r2SCAN+rVV10 gives Ta-doped polar orthorhombic (Pca2_1) HfO₂ with Ta on 12.5% of the cation sites and compensating vacancies on 3.12% of the cation sites (stress-free, one quasi-random Hf27Ta4O64 cell, single domain, axis 1 the long one and 3 along the polarization as counted from fluorite) a clamped-ion piezoelectric constant e33 of 0.61 C/m², an internal-strain part of the piezoelectric constant e33 of -2.18 C/m² and a clamped-ion elastic constant C33 of 453 GPa. r2SCAN+rVV10 predicts that polar Pca2₁ ZrO₂ with anion-site N at 3.12% and charge-compensating O vacancies at 1.56% of the O sites ((111) film at +2% biaxial strain, Zr32O61N2 cell, single domain, axis 1 the long one and 3 along the polarization as counted from fluorite) has a clamped-ion piezoelectric constant e33 of 0.61 C/m², an internal-strain part of the piezoelectric constant e33 of -1.80 C/m² and a clamped-ion elastic constant C33 of 412 GPa. r2SCAN+rVV10 gives wurtzite AlN with Mg on 6.25% of the cation sites and Mo on 2.08% of the cation sites (stress-free, one quasi-random Al44Mg3MoN48 cell, single domain) a clamped-ion piezoelectric constant e33 of -0.43 C/m², an internal-strain part of the piezoelectric constant e33 of 2.09 C/m² and a clamped-ion elastic constant C33 of 453 GPa. r2SCAN+rVV10 gives polar orthorhombic (Pca21) Hf₀.₅Zr₀.₅O₂ with Gd on 6.25% of the cation sites and compensating vacancies on 1.56% of the O sites ((001) film at +2% biaxial strain, one quasi-random Hf15Zr15Gd2O63 cell, single domain, axis 1 the long one and 3 along the polarization as counted from fluorite) a clamped-ion piezoelectric constant e33 of 0.55 C/m², an internal-strain part of the piezoelectric constant e33 of -2.62 C/m² and a clamped-ion elastic constant C33 of 408 GPa. r2SCAN+rVV10 gives wurtzite-structure Al₀.₆₇Sc₀.₃₃N with 4.17% of its cation sites occupied by Y (stress-free, one quasi-random Al30Sc16Y2N48 cell, single domain) a clamped-ion piezoelectric constant e33 of -0.50 C/m², an internal-strain part of the piezoelectric constant e33 of 3.12 C/m² and a clamped-ion elastic constant C33 of 353 GPa. r2SCAN+rVV10 predicts that wurtzite ZnO with Al on 8.33% of the cation sites and compensating vacancies on 4.17% of the cation sites (stress-free, one quasi-random Zn42Al4O48 cell, single domain) has a clamped-ion piezoelectric constant e33 of -0.61 C/m², an internal-strain part of the piezoelectric constant e33 of 1.94 C/m² and a clamped-ion elastic constant C33 of 315 GPa. r2SCAN+rVV10 predicts that polar orthorhombic (Pca21) Hf₀.₅Zr₀.₅O₂ with Sr on 3.12% of the cation sites and compensating vacancies on 1.56% of the O sites ((111) film at -2% biaxial strain, one quasi-random Zr16Hf15SrO63 cell, single domain, axis 1 the long one and 3 along the polarization as counted from fluorite) has a clamped-ion piezoelectric constant e33 of 0.60 C/m², an internal-strain part of the piezoelectric constant e33 of -2.65 C/m² and a clamped-ion elastic constant C33 of 447 GPa. r2SCAN+rVV10 predicts that polar orthorhombic (Pca21) Hf₀.₅Zr₀.₅O₂ with Ba on 3.12% of the cation sites and compensating vacancies on 1.56% of the O sites ((001) film at +1% biaxial strain, one quasi-random Zr16Hf15BaO63 cell, single domain, axis 1 the long one and 3 along the polarization as counted from fluorite) has a clamped-ion piezoelectric constant e33 of 0.58 C/m², an internal-strain part of the piezoelectric constant e33 of -2.38 C/m² and a clamped-ion elastic constant C33 of 415 GPa. r2SCAN+rVV10 gives wurtzite-structure Al₀.₇₅Sc₀.₂₅N with 8.33% of its cation sites occupied by Y ((0001) film at +3% biaxial strain, one quasi-random Al32Sc12Y4N48 cell, single domain) a clamped-ion piezoelectric constant e33 of -0.28 C/m², an internal-strain part of the piezoelectric constant e33 of 3.50 C/m² and a clamped-ion elastic constant C33 of 333 GPa. r2SCAN+rVV10 predicts that o-Hf₀.₅Zr₀.₅O₂ (Pca2₁, polar) with 4.69% of O sites vacant and uncompensated (stress-free, one quasi-random Hf16Zr16O61 cell, single domain, axis 1 the long one and 3 along the polarization as counted from fluorite) has a clamped-ion piezoelectric constant e33 of 0.65 C/m², an internal-strain part of the piezoelectric constant e33 of -2.67 C/m² and a clamped-ion elastic constant C33 of 411 GPa. r2SCAN+rVV10 predicts that polar orthorhombic (Pca21) HfO₂ with Mg on 3.12% of the cation sites and compensating vacancies on 1.56% of the O sites ((111) film at -1% biaxial strain, one quasi-random Hf31MgO63 cell, single domain, axis 1 the long one and 3 along the polarization as counted from fluorite) has a clamped-ion piezoelectric constant e33 of 0.58 C/m², an internal-strain part of the piezoelectric constant e33 of -1.99 C/m² and a clamped-ion elastic constant C33 of 458 GPa. r2SCAN+rVV10 predicts that polar orthorhombic (Pca21) Hf0.5Zr0.5O2 with Co on 9.38% of the cation sites and compensating vacancies on 4.69% of the O sites (stress-free, one quasi-random Zr15Hf14Co3O61 cell, single domain, axis 1 the long one and 3 along the polarization as counted from fluorite) has a clamped-ion piezoelectric constant e33 of 0.52 C/m², an internal-strain part of the piezoelectric constant e33 of -1.49 C/m² and a clamped-ion elastic constant C33 of 427 GPa. r2SCAN+rVV10 gives wz-GaN with Sc on 16.7% of all cation sites, added plane by plane to adjacent (0001) layers (stress-free, Ga40Sc8N48 cell, single domain) a clamped-ion piezoelectric constant e33 of -0.92 C/m², an internal-strain part of the piezoelectric constant e33 of 1.78 C/m² and a clamped-ion elastic constant C33 of 412 GPa. r2SCAN+rVV10 predicts that ZrO₂ in space group Pca2₁ (No. 29) ((101) film at -3% biaxial strain, single domain, axis 1 the long one and 3 along the polarization as counted from fluorite) has a clamped-ion piezoelectric constant e33 of 0.66 C/m², an internal-strain part of the piezoelectric constant e33 of -2.95 C/m² and a clamped-ion elastic constant C33 of 439 GPa. r2SCAN+rVV10 predicts that wurtzite-structure BeO with 50% of its cation sites occupied by Zn (stress-free, one quasi-random Be24Zn24O48 cell, single domain) has a clamped-ion piezoelectric constant e33 of -0.60 C/m², an internal-strain part of the piezoelectric constant e33 of 1.75 C/m² and a clamped-ion elastic constant C33 of 399 GPa. r2SCAN+rVV10 gives wurtzite-structure Zn₀.₆₇Mg₀.₃₃O with 4.17% of its cation sites occupied by Ca (stress-free, one quasi-random Zn30Mg16Ca2O48 cell, single domain) a clamped-ion piezoelectric constant e33 of -0.47 C/m², an internal-strain part of the piezoelectric constant e33 of 2.02 C/m² and a clamped-ion elastic constant C33 of 282 GPa.